DFT results

Compound & Space group & Case & Method & Remark & Work function [eV] & lab value \\
\hline
(110)-oriented antifluorite dimagnesium stannide surface & - & film 11.9 angstroms in thickness & PBE+D3(BJ) & - & 3.85 & - \\
(100)-oriented PdCoAs surface & Pnma, No. 62 & film 13.0 angstroms in thickness & DFT-PBEsol & - & 4.92 & - \\
(11$\bar{2}$0)-oriented ordered Zr$_{0.5}$Ti$_{0.5}$N surface & P$\bar{6}$m2, No. 187 & film 4.6 angstroms in thickness & DFT-PBEsol & - & 3.53 & - \\
RuO2 & P42/mnm & (001) surface, 4.6 Å film & DFT-PBE & - & 4.46 & RuO2 (P42/mnm): work function 5 eV (approximate, electrode) \\
RuFe2 & Fmmm & (001) surface, 18.7 Å film & DFT-PBE & - & 4.62 & - \\
nickel monosilicide (NiSi) & Pmmn, No. 59 & (010) facet, film 16.4 angstroms in thickness & DFT-PBEsol & - & 4.92 & NiSi (Pnma): work function 4.82 eV \\
(001)-oriented C54 titanium disilicide surface & - & film 10.6 angstroms in thickness & DFT (LDA) & - & 3.92 & TiSi2 (Fddd): work function 4 eV \\
(11$\bar{2}$0)-oriented Al$_{3}$CuNi surface & P3m1, No. 156 & film 6.1 angstroms in thickness & DFT-PBEsol & - & 4.65 & - \\
PtSSe & - & point defect As$_{S}$ in a sheet, 25% As-doped & LDA+SOC & doubtful & 5.82 & - \\
(100)-oriented NiIrSi$_{2}$ surface & Pmn2$_{1}$, No. 31 & film 3.5 angstroms in thickness & DFT (LDA) & - & 4.79 & - \\
(100)-oriented ordered PtGe$_{0.5}$Si$_{0.5}$ surface & Pmma, No. 51 & film 9.8 angstroms in thickness & DFT-PBE & - & 4.81 & - \\
(100)-oriented ordered Hf$_{0.5}$Zr$_{0.5}$Si$_{0.5}$Ge$_{0.5}$ surface & Pmn2$_{1}$, No. 31 & film 3.8 angstroms in thickness & DFT-PBEsol & - & 4.06 & - \\
(100)-oriented ordered PdGe$_{0.5}$Si$_{0.5}$ surface & P2$_{1}$, No. 4 & film 4.9 angstroms in thickness & DFT-PBE & - & 4.42 & - \\
(010)-oriented orthorhombic nickel monogermanide surface & - & film 3.4 angstroms in thickness & DFT-PBEsol & - & 4.89 & - \\
Co$_{2}$CaAs$_{2}$ & - & thin (101)-oriented layer, film thickness ~11 Å, plane indexed on the ordered lattice, Ge replacing the outermost As atoms & DFT-PBE & - & 4.44 & - \\
MoTaSe$_{4}$ & Cm, No. 8 & 2D slab, N = 3 layers & DFT-r2SCAN & - & 5.64 & - \\
ZrYCl$_{2}$ & R3m, No. 160 & 2D slab, 1 ML & PBE+D3(BJ) & doubtful & 4.92 & - \\
B$_{6}$C$_{3}$SeS$_{2}$ & - & point defect Sb$_{S}$ in a sheet, substitution level 1/6 & PBE+D3(BJ) & doubtful & 4.03 & - \\
ordered Zr$_{0.5}$Ti$_{1.5}$Te$_{2}$P & - & 2D slab & DFT-PBE & - & 4.93 & - \\
(11$\bar{2}$0)-oriented TaTiC surface & R3m, No. 160 & film 6.2 angstroms in thickness & DFT-PBEsol & - & 3.42 & - \\
BiSbSTe2 & - & neutral Sb-on-Te antisite (next to 1 Bi and 2 Sb) in a sheet, 20-atom cell & optB86b-vdW & - & 5.38 & - \\
(100)-oriented ordered Si$_{1.5}$Ge$_{0.5}$C surface & I$\bar{4}$m2, No. 119 & film 8.2 angstroms in thickness & DFT-PBE & - & 4.48 & - \\
Pd2Si & P-62m & (10-10) surface, 5.7 Å film & DFT-PBE & - & 4.68 & Pd2Si (P-62m): work function 5.1 eV \\
WMo2N3 & P-6m2 & (11-20) surface, 4.3 Å film & DFT-PBE & - & 4.17 & - \\
rhodium monogermanide (RhGe) & Pnma, No. 62 & (001) facet, film 9.7 angstroms in thickness & vdW-DF-cx & - & 4.64 & - \\
AgCl & - & (001) film, about 11 Å thick, with Au for the outermost Ag & DFT-PBEsol & doubtful & 5.32 & - \\
(001)-oriented rock-salt hafnium mononitride surface & - & film 11.3 angstroms in thickness & DFT-r2SCAN & - & 2.12 & HfN (Fm-3m): work function 3.7 eV \\
(100)-oriented GaNiPdAs surface & Pmn2$_{1}$, No. 31 & film 5.2 angstroms in thickness & r²SCAN+rVV10 & - & 4.65 & - \\
RuPdSi4 & R-3m & (11-20) surface, 8.1 Å film & DFT-PBE & - & 4.62 & - \\
(010)-oriented PtIrSi$_{2}$ surface & P2$_{1}$/m, No. 11 & film 5.3 angstroms in thickness & DFT-PBE & - & 4.81 & - \\
(10$\bar{1}$0)-oriented ordered Sn$_{0.5}$Si$_{1.5}$Ge$_{3}$Pb surface & P31m, No. 157 & film 6.2 angstroms in thickness & DFT (LDA) & - & 4.17 & - \\
(10$\bar{1}$0)-oriented TaYC$_{2}$ surface & R$\bar{3}$m, No. 166 & film 5.6 angstroms in thickness & DFT-r2SCAN & - & 3.88 & - \\